First-principles data

Formula  Theory  Remark  Result
single Rh adatom on the Rh(111) surface  transition-state theory on r2SCAN+rVV10 with PBEsol's prefactor  this method missed its lab check on barriers; functionals disagree on its spin; the slab's magnetism may be an artefact  adatom hop rate per path along the easy diffusion direction at 25 °C 1.1e+10 s⁻¹; adatom hop rate per path along the easy diffusion direction at 100 °C 3.3e+10 s⁻¹
isolated Ir adatom on Co(10-10)  transition-state theory on r2SCAN+rVV10 with RPBE's prefactor  this method missed its lab check on barriers; the saddle is unconfirmed; only a scale, as the barrier is under 3 kT  adatom hop rate per path along the easy diffusion direction at 400 °C 1.8e+11 s⁻¹
Mo adatom on pseudomorphic 2 ML Ru/Cu(111)  transition-state theory on PBEsol  not checked against measurements; the adatom is partly embedded, or the surface buckles under it; probably depends on the cell's size; the added element's arrangement is assumed; the prefactor is assumed, and may be tenfold off  adatom hop rate per path along the easy diffusion direction at 25 °C 0.36 s⁻¹; adatom hop rate per path along the easy diffusion direction at 100 °C 210 s⁻¹; adatom hop rate per path along the easy diffusion direction at 250 °C 310000 s⁻¹; adatom hop rate per path along the easy diffusion direction at 400 °C 1.9e+07 s⁻¹
isolated Mo adatom on Pd(100)  transition-state theory on RPBE with PBEsol's prefactor  the same calculation in r2SCAN+rVV10 missed its lab check on barriers; the adatom is metastable, as it's lower once it enters or rearranges the surface; the program warned about an electronic state; functionals disagree on its spin; the slab's magnetism may be an artefact  adatom hop rate per path along the easy diffusion direction at 25 °C 5.1e-14 s⁻¹; adatom hop rate per path along the easy diffusion direction at 100 °C 8.7e-09 s⁻¹; adatom hop rate per path along the easy diffusion direction at 250 °C 0.0080 s⁻¹; adatom hop rate per path along the easy diffusion direction at 400 °C 16 s⁻¹